Calculations on Sc4Si7 (P-6m2) with DFT-PBEsol yield a formation energy of -0.7 eV/atom.